Simulation summary

According to rev-vdW-DF2, SiH2I2(ads) → SiHI2(ads) + H(ads) on WSi2(112) (tetragonal, Si termination, I precoverage 5.6 nm⁻²) (1.24 nm² surface supercell) (remark: this method missed its lab check on clean surfaces' barriers; the surface itself rearranges; the layer has a lower arrangement that the search missed; the barrier may be too high, as the path starts above the reactants' lowest state; the layer rearranges into a higher form than its reference, and a lower one may exist; may include a further rebuilding of the surface; a lower path, on which other bonds change too, may exist) has an activation energy from the adsorbed reactant of 2.32 eV.
At the HSE06 hybrid DFT level, the N_2O≡Si• dangling bond with added H, near the Si2N2O/Si(001) interface (3.4 Å into the a-Si2N2O from interface 2) (remark: one site in one model; a lower structure may be missing; a form with H as a separate proton is probably lower; not checked against measurements) shows an energy required to remove the H atom to a free neutral atom at fixed defect charge 0 of 3.69 eV and a dissociation energy to release a free H atom with the Fermi level at the VBM of Si (positive if bound) of 1.91 eV.